DFT results

YPd5Cd2 (I4/mmm) by r2SCAN meta-GGA → G-modulus 47 GPa, elastic modulus 125 GPa
Ni2SiO4 (Imma, #74) by r2SCAN+U → G-modulus 101 GPa, elastic modulus 261 GPa [observed: Ni2SiO4 (olivine, Pnma): shear modulus = 80.7 GPa (single crystal, 298 K, Hill average of single-crystal constants, Brillouin scattering)]
Gd2Co2I (P63/mmc) by r2SCAN meta-GGA (remark: the magnetic order is undecided) → max. atomic moment 7.22 μ_B, saturation magnetization 0.00 T, absolute spin polarisation at the Fermi level 0.00 %
ordered In0.5Ga0.5Te (R3m, #160) by r2SCAN meta-GGA → calculated density 5.29 g/cm³, formation energy ΔEcp relative to the most competing phases 25 meV atom⁻¹, cohesive energy per atom 2.88 eV atom⁻¹
Ba3(O2)4 (P2_1/m, #11) by r2SCAN meta-GGA → Wulff-shape surface energy Σγ_hkl A_hkl/ΣA_hkl 0.24 J m⁻², area fraction of the dominant facet family in the Wulff shape 61 %, ECS flatness 3.04, elongation of the equilibrium crystal shape 1.09, degree of sphericity of the equilibrium crystal habit 0.69, energy of formation for a particle 5 nanometres in size -1.629 eV atom⁻¹
LaAuO2 (R-3m, #166) by HSE06 with spin-orbit coupling where it matters, at 300 K → density of states effective mass for electrons mde with the HSE06 hybrid functional 1.10 m_e
RbTlGaAlS4(001) (C2/c, #15) by r2SCAN meta-GGA → VBM depth below vacuum 5.76 eV
perovskite SrSnO3 (Pnma, #62) by HSE06 hybrid DFT → magnetic moment per atom 0.00 Bohr magnetons per atom
BaSnSb2 (I4/mcm), (301) surface by r2SCAN+rVV10 → surface energy per unit area 0.61 J m⁻²
chalcopyrite CuBS2 by r2SCAN meta-GGA → calculated density 4.09 g/cm³, formation energy ΔEcp relative to the most competing phases -16 meV atom⁻¹, cohesive energy per atom 4.44 eV atom⁻¹
BiTh2TaO8 (I-42m) by HSE06 hybrid DFT → calculated band gap 4.39 eV
SbP9 (P21/m) by r2SCAN+rVV10 → ΔHf 0.01 eV atom⁻¹
CuAu-I-type MnPt by r2SCAN meta-GGA → ΔHf -0.76 eV atom⁻¹
Pd5Cd (C2/m, #12) by r2SCAN meta-GGA (remark: the magnetic order is undecided) → magnetic moment per atom 0.11 Bohr magnetons per atom
ZrIBr2 (Pmmn), interstitial H by r2SCAN+rVV10, against HSE06's band edges → EA − EV 0.38 eV, min(ET − EV, EC − ET) for the deepest defect level 0.38 eV
NaScSiO4 (Pnma, #62) by HSE06 hybrid DFT → calculated band gap 6.36 eV
Al4GeSb2Te(102) (I-42m, #121) by r2SCAN+rVV10 → VBM depth below vacuum 5.12 eV
GdCuHg6Zn8Se8S8(11-2) (Cm, #8) by r2SCAN+rVV10 → surface energy per unit area 0.56 J m⁻²
SrCu9Si4(114) (I4/mcm, #140) by r2SCAN meta-GGA → surface energy per unit area 1.45 J m⁻²
CaHgTe2 (C2/m, #12) by r2SCAN+rVV10 → magnetic moment per atom 0.00 Bohr magnetons per atom
ThMgAl44Si14 (P4) by r2SCAN meta-GGA → magnetic moment per atom 0.00 Bohr magnetons per atom
Sc3BiAs (Pnma, #62) by r2SCAN meta-GGA → calculated density 6.01 g/cm³, formation energy ΔEcp relative to the most competing phases 65 meV atom⁻¹, cohesive energy per atom 4.43 eV atom⁻¹, Fermi-level density of states 0.68 per eV per atom
LuWO5 (C2/c, #15) by HSE06 hybrid DFT (remark: the magnetic order is undecided) → magnetic moment per atom 0.14 Bohr magnetons per atom
CaLa7Bi7TeO32 (P1, #1) by r2SCAN meta-GGA → bulk elastic modulus 117 GPa
BaThO3 (R3c, #161) by r2SCAN+rVV10 → calculated Eg^dir 4.36 eV
Li12SiCl16 (I-43m) by r2SCAN meta-GGA → bulk elastic modulus 23 GPa
MgS2O3 (Pnma, #62) by r2SCAN meta-GGA → energy gain upon hole self-trapping 1.20 eV, single-particle level of the hole polaron measured from the VBM 2.48 eV
NaSr4SnSe2S2 (Pmmn) by r2SCAN meta-GGA → calculated band gap 0.91 eV
Pt2ZrAl(10-11) (P6_3/mmc, #194) by r2SCAN meta-GGA → surface energy per unit area 2.12 J m⁻²
Ca5Zn12GaSb12 (P-31m) by HSEsol → calculated band gap 0.00 eV
LiAc2AgO4 (P4/mmm, #123) by r2SCANh → magnetic moment per atom 0.00 Bohr magnetons per atom
BaSrBe4N4 (I4/mcm), (001) surface by r2SCAN+rVV10 → ionization potential (semilocal DFT) 1.18 eV, EA (semi-local DFT) -0.22 eV